Computed values

[DFT (r2SCAN)] Rh3Ca2 (space group Cmce): mass density = 6.36 g/cm³, energy relative to competing phases = 72 meV atom⁻¹, cohesive energy (E_coh) = 4.45 eV/atom, density of states at the Fermi level = 0.60 per eV per atom
[r2SCAN+rVV10] CdK2O2 (space group Pbcn): mass density = 3.95 g/cm³, energy relative to competing phases = -20 meV atom⁻¹, cohesive energy (E_coh) = 3.11 eV/atom
[r2SCAN+rVV10] InS2H (space group Pmn21): mass density = 4.12 g/cm³, energy relative to competing phases = 7 meV atom⁻¹, cohesive energy (E_coh) = 3.33 eV/atom
[r2SCAN+rVV10] lanthanum orthoantimonate (LaSbO4) (space group P21/c): mass density = 6.14 g/cm³, energy relative to competing phases = 134 meV atom⁻¹, cohesive energy (E_coh) = 5.54 eV/atom
[r2SCAN+rVV10] ZnNi3La3 (space group Cmcm): mass density = 7.56 g/cm³, energy relative to competing phases = -2 meV atom⁻¹, cohesive energy (E_coh) = 4.45 eV/atom, density of states at the Fermi level = 0.74 per eV per atom
[r2SCAN+rVV10] CuHgInTe3 (space group C2221): mass density = 6.71 g/cm³, energy relative to competing phases = 1 meV atom⁻¹, cohesive energy (E_coh) = 2.76 eV/atom
[r2SCAN+U] Nb2Ni4O9 (space group Pbcn): mass density = 5.90 g/cm³, energy relative to competing phases = 12 meV atom⁻¹
[r2SCAN+rVV10] orthorhombic perovskite yttrium scandate: mass density = 4.97 g/cm³, energy relative to competing phases = 3 meV atom⁻¹, cohesive energy (E_coh) = 7.32 eV/atom [experimental value: density = 4.931 g/cm³ (perovskite, from unit-cell volume)]